Computed values

Task: estimate the r²SCAN-D4//ωB97X-D3(BJ) result for the gas-phase ion-pair formation e⁻ + Ta(NEt)H3 → TaH3⁻ + NEt⁺ (rearranged) + e⁻ (remark: not checked against measurements).
Answer: thermochemical threshold at 0 K 12.31 eV

Q: What does B2GP-PLYP-D3(BJ)//ωB97X-D3(BJ) give for the reaction NbO₂Br(g) + e⁻ → NbOBr⁺(g) + O(g) + 2e⁻ (remark: not checked against measurements)?
A: The thermochemical threshold at 0 K is 14.60 eV.

Q: What does ωB97M-V//ωB97X-D3(BJ) give for the gas-phase dissociative electron attachment e⁻ + BOCl → BCl⁻ + O (remark: not checked against measurements)?
A: The thermochemical threshold at 0 K is 8.31 eV.

Q: What does PBE0-D3(BJ)//ωB97X-D3(BJ) give for the gas-phase dissociative electron attachment e⁻ + SiMe2(SH) → SiMe2 + SH⁻ (remark: not checked against measurements)?
A: The thermochemical threshold at 0 K is 0.87 eV.

Task: estimate the r²SCAN-D4//ωB97X-D3(BJ) result for the gas-phase dissociative electron attachment e⁻ + GeMe(OH)2 → Ge(OH)2⁻ + CH3 (remark: not checked against measurements).
Answer: thermochemical threshold at 0 K 0.80 eV

Q: What does PBE0-D3(BJ)//ωB97X-D3(BJ) give for the reaction TaCl₃Br(g) + e⁻ → TaCl₂Br⁺(g) + Cl(g) + 2e⁻ (remark: not checked against measurements)?
A: The thermochemical threshold at 0 K is 11.85 eV.

Task: estimate the PBE0-D3(BJ)//ωB97X-D3(BJ) result for the gas-phase dissociative ionization e⁻ + Hf(OMe)2 → Hf(OMe) + OCH3⁺ (rearranged) + 2 e⁻ (remark: not checked against measurements).
Answer: thermochemical threshold at 0 K 12.33 eV

Q: What does CCSD(T)//ωB97X-D3(BJ) give for the dissociative attachment process e + ClF₄ → F + ClF₃⁻ in the gas phase (remark: not checked against measurements)?
A: The thermochemical threshold at 0 K is -2.97 eV.

Task: estimate the r²SCAN-D4//ωB97X-D3(BJ) result for the gas-phase dissociative ionization e⁻ + HfH(vinyl)3 → Hf(vinyl)3 + H⁺ + 2 e⁻ (remark: not checked against measurements).
Answer: thermochemical threshold at 0 K 16.83 eV

Task: estimate the CCSD(T)//ωB97X-D3(BJ) result for dissociative electron attachment to gas-phase SO₂(OH) forming OH⁻ and SO₂ (remark: not checked against measurements).
Answer: thermochemical threshold at 0 K -0.71 eV

Task: estimate the ωB97M-V//ωB97X-D3(BJ) result for the electron-induced heterolytic cleavage ReCl₅ → ReCl₄⁺ + Cl⁻ in the gas phase (remark: not checked against measurements).
Answer: thermochemical threshold at 0 K 7.33 eV

Q: What does ωB97M-V//ωB97X-D3(BJ) give for the gas-phase electron-impact dissociative ionization e + ReO₃(OH) → ReO₃⁺ + OH + 2e (remark: not checked against measurements)?
A: The thermochemical threshold at 0 K is 15.25 eV.

Task: estimate the r²SCAN-D4//ωB97X-D3(BJ) result for the gas-phase reaction e + (CuF)2 → e + CuF⁺ + CuF⁻ (remark: not checked against measurements; the double hybrid and the other functionals disagree).
Answer: thermochemical threshold at 0 K 10.97 eV

Q: What does PBE0-D3(BJ)//ωB97X-D3(BJ) give for the gas-phase electron-impact dissociative ionization e + Ni(CO)₃(PH₃) → Ni(CO)₃⁺ + PH₃ + 2e (remark: not checked against measurements; the double hybrid and the other functionals disagree)?
A: The thermochemical threshold at 0 K is 8.83 eV.

Task: estimate the B2GP-PLYP-D3(BJ)//ωB97X-D3(BJ) result for the dissociative attachment process e + CF₂ClBr → F + CFClBr⁻ in the gas phase (remark: not checked against measurements).
Answer: thermochemical threshold at 0 K 2.63 eV

Q: What does r²SCAN-D4//ωB97X-D3(BJ) give for dissociative electron capture by gaseous CH₂ClCH₂Cl to form atomic chlorine and CH₂ClCH₂⁻ (a loose cluster of fragments) (parent molecule: 1,2-dichloroethane) (remark: not checked against measurements)?
A: The thermochemical threshold at 0 K is 0.68 eV.

Q: What does ωB97M-V//ωB97X-D3(BJ) give for the reaction FeI₂(CO)₄(g) + e⁻ → FeI₂(CO)₃(g) + CO⁺(g) + 2e⁻ (remark: not checked against measurements; a ground state's spin is unsure)?
A: The thermochemical threshold at 0 K is 15.26 eV.

Q: What does ωB97M-V//ωB97X-D3(BJ) give for the gas-phase dissociative ionization e⁻ + Ir(Me-amd)(CO) → Ir(CO) + Me-amd⁺ (rearranged) + 2 e⁻ (Me-amd: N,N'-dimethylacetamidinato) (remark: not checked against measurements)?
A: The thermochemical threshold at 0 K is 11.62 eV.

Task: estimate the ωB97M-V//ωB97X-D3(BJ) result for the electron-induced heterolytic cleavage RuCl₂ → RuCl⁺ + Cl⁻ in the gas phase (remark: not checked against measurements).
Answer: thermochemical threshold at 0 K 8.53 eV

Task: estimate the B2GP-PLYP-D3(BJ)//ωB97X-D3(BJ) result for the electron-induced heterolytic cleavage MoF₂Cl → MoF₂⁺ + Cl⁻ in the gas phase (remark: not checked against measurements).
Answer: thermochemical threshold at 0 K 9.40 eV

Task: estimate the CCSD(T)//ωB97X-D3(BJ) result for the gas-phase dissociative electron attachment e⁻ + nPrNH2 → nPr + NH2⁻ (parent molecule: propylamine) (remark: not checked against measurements).
Answer: thermochemical threshold at 0 K 2.86 eV

Q: What does r²SCAN-D4//ωB97X-D3(BJ) give for the gas-phase dissociative ionization e⁻ + ZnEt(OMe) → Zn(OMe)⁺ + C2H5 + 2 e⁻ (remark: not checked against measurements)?
A: The thermochemical threshold at 0 K is 11.21 eV.

Task: estimate the PBE0-D3(BJ)//ωB97X-D3(BJ) result for the gas-phase dissociative electron attachment e⁻ + Mo(acac)2 → Mo(acac)⁻ + acac (acac: acetylacetonato) (remark: not checked against measurements; a ground state's spin is unsure).
Answer: thermochemical threshold at 0 K 4.56 eV

Q: What does ωB97M-V//ωB97X-D3(BJ) give for the electron-induced heterolytic cleavage MoSF₃ → MoSF₂⁺ + F⁻ in the gas phase (remark: not checked against measurements)?
A: The thermochemical threshold at 0 K is 10.25 eV.

Q: What does r²SCAN-D4//ωB97X-D3(BJ) give for the gas-phase dissociative ionization e⁻ + GeCl2(NMe2)2 → GeCl(NMe2)2⁺ + Cl + 2 e⁻ (remark: not checked against measurements)?
A: The thermochemical threshold at 0 K is 10.48 eV.

Task: estimate the CCSD(T)//ωB97X-D3(BJ) result for the gas-phase dissociative ionization e⁻ + iPr-fmd → CH3CHNCHNCH(CH3)2 + CH3⁺ + 2 e⁻ (parent molecule: the neutral radical of the N,N'-diisopropylformamidinato ligand) (remark: not checked against measurements).
Answer: thermochemical threshold at 0 K 10.86 eV

Q: What does ωB97M-V//ωB97X-D3(BJ) give for the gas-phase electron-impact dissociative ionization e + Ni(NH₂)₂ → Ni(NH₂)⁺ + NH₂ + 2e (remark: not checked against measurements)?
A: The thermochemical threshold at 0 K is 10.87 eV.

Q: What does ωB97M-V//ωB97X-D3(BJ) give for the gas-phase ion-pair formation e⁻ + Ge(allyl)Me3 → Ge(allyl)Me2⁺ + CH3⁻ + e⁻ (remark: not checked against measurements)?
A: The thermochemical threshold at 0 K is 9.37 eV.

Q: What does r²SCAN-D4//ωB97X-D3(BJ) give for the gas-phase dissociative ionization e⁻ + SiMe(NMe2)2 → SiMe(NMe2) + NMe2⁺ + 2 e⁻ (remark: not checked against measurements; a ground state's spin is unsure; the ion is taken intact, though it has a lower isomer)?
A: The thermochemical threshold at 0 K is 10.87 eV.

Q: What does B2GP-PLYP-D3(BJ)//ωB97X-D3(BJ) give for the gas-phase dissociative ionization e⁻ + iPrNH2 → CH3CHNH2⁺ + CH3 + 2 e⁻ (parent molecule: isopropylamine) (remark: this method's mean absolute error is over its lab check's limit)?
A: The thermochemical threshold at 0 K is 9.03 eV.

Task: estimate the B2GP-PLYP-D3(BJ)//ωB97X-D3(BJ) result for the gas-phase dissociative electron attachment e⁻ + InMe(NMe2) → InMe + NMe2⁻ (remark: not checked against measurements).
Answer: thermochemical threshold at 0 K 0.60 eV

Task: estimate the CCSD(T)//ωB97X-D3(BJ) result for the reaction RhOCl₂(g) + e⁻ → RhCl₂⁺(g) + O(g) + 2e⁻ (remark: not checked against measurements; some of this molecule's thresholds have a large triples correction; a ground state's spin is unsure).
Answer: thermochemical threshold at 0 K 13.79 eV